Calculated properties

Experiment gives BaO2(H2O)8 (phase not stated) a formation enthalpy of -3010 kJ/mol (298.15 K).
Q: What does r²SCAN give for BaO2·8H2O (space group C2/c, No. 15)?
A: The E_form is -1.17 eV/atom.